Computed values

Task: estimate the r²SCAN result for Gd4Au5Sn3 in P-43m.
Answer: mass per unit volume 10.69 g/cm^3, formation energy ΔE_cp relative to the most competing phases 89 meV atom⁻¹, cohesive energy (E_coh) 4.39 eV atom⁻¹ and DOS at the Fermi level 0.36 per eV per atom